Simulation summary

monoclinic Sr4Ni4Sn2Si5Ge in #8 by HSE06 => calculated E_g 0.00 eV
cubic Au in #225, point defect Y_Au, site fraction 1/27 by HSE06 (remark: doubtful) => substitutional energy -2.34 eV
tetragonal V5Al3 in #139, (100) surface, 5.5 Å slab by HSE06 => workfunction 4.47 eV
triclinic Na2SVO4F3 in #2, neutral point defect H_i, 44-site supercell by r²SCAN+D3(BJ) => total magnetic moment per cell 9 μB, largest local magnetic moment (spin contribution) 1.863 μB
tetragonal TiCu2Ge in #123, neutral point defect Cu_Ti, 32-site supercell by r²SCAN => mean outward displacement of first-shell atoms from the defect site -0.040 Å, maximum change in position of a host atom 0.059 Å
orthorhombic ordered W0.5Mo0.5Rh in #25, neutral point defect V_Rh (site 2 of 2), 32-site supercell by AM05 => near-Fermi-level density of states (DOS, window half-width ≈ 0.4 eV) 0.810 states/eV per atom
cubic MgZrPtPd in #216 by EAM (force field) => Hill-averaged shear modulus G_H 37.11 GPa, Young's modulus (Voigt–Reuss–Hill average) 103.6 GPa, c11 180.4 GPa, c12 156.9 GPa, c44 76.13 GPa, Hill-averaged Poisson ratio 0.395
tetragonal Mg2VRh5B2 in #127, neutral point defect Va_Mg, supercell size: 40 atoms, reference: pure elements by HSE06 (remark: doubtful: it includes the strain energy of another functional's geometry) => defect formation enthalpy ΔH_f 3.17 eV
orthorhombic LaBi2Sb2 in #63, (100) surface, 6.7 Å slab by HSE06 => calculated E_g 0.00 eV
cubic TaRhCuGa in #216, neutral point defect Ga_Rh, 32-site supercell by r²SCAN+D3(BJ)-ATM => calculated energy separation between the highest filled and lowest empty states 0.000 eV
cubic Mg2Sc6N in #225, (111) surface, 15.7 Å slab by HSE06 => calculated E_g 0.00 eV
ZnSiO3 in Ibam by HSE06 => calculated largest E_g near the Fermi energy 5.383 eV, calculated energy separation between the highest filled and lowest empty states 5.383 eV
ZrAuCu in I4mm, (100) surface, 8.5 Å film by LDA (remark: doubtful: it includes the strain energy of another functional's geometry) => E_surf 2.11 J/m²
tetragonal SrCa2Ga in #123, (110) surface, 7.9 Å slab by OFR2 (remark: doubtful: it includes the strain energy of another functional's geometry) => E_surf 0.52 J/m²
rhombohedral Ca3Ag2Al7 in #166, point defect Pd_Ag, site fraction 1/8 by r²SCAN+SOC => substitutional energy -1.34 eV
monoclinic ZrTiTa3Si4 in #4 by rMS-RPBEl => near-Fermi-level density of states (DOS, window half-width ≈ 0.4 eV) 0.383 states/eV per atom
BaSn2Te3 in P-3m1, (11-20) surface, 9.2 Å film by r²SCAN => VBM depth below vacuum 4.10 eV
orthorhombic RuSbP in #31, (100) surface, 12.1 Å slab by PBEsol => average nearest-neighbour interatomic distance 2.392 Å, geometric slab thickness excluding atomic radii 10.85 Å, smallest interatomic separation 2.237 Å
rhombohedral B5P2As2Sb in #160, neutral point defect V_As (site 2 of 2), 30-site supercell by PBEsol (remark: doubtful: the moment doesn't fit the electron count, so bands are partly filled on this k-mesh) => total magnetic moment per cell 0.866 μB, largest local magnetic moment (spin contribution) 0.075 μB
hexagonal HfCoGe in #190, point defect Ni_Co (next to 6 Ge and 3 Hf), site fraction 1/12 by r²SCAN => near-Fermi-level density of states (DOS, window half-width ≈ 0.4 eV) 0.399 states/eV per atom
SrMoO4 in Cmcm by r²SCAN => enthalpy of formation -2.71 eV/atom [experiment: SrMoO4 (I41/a): formation enthalpy = -1561.1 kJ/mol, or -2.6966 eV/atom (298 K)]
tetragonal AlN in #136, (110) surface, 9.4 Å slab by PBEsol => E_surf 2.48 J/m²
hexagonal MnSe in #194, (11-20) surface, 9.4 Å slab by PBEsol (remark: not the ground state) => near-Fermi-level density of states (DOS, window half-width ≈ 0.4 eV) 0.823 states/eV per atom, spin polarization near the Fermi level -12.69 %, largest local magnetic moment (spin contribution) 3.671 μB
tetragonal Ba2Au4AgSi3 in #115 by r²SCAN+SOC => near-Fermi-level density of states (DOS, window half-width ≈ 0.4 eV) 0.387 states/eV per atom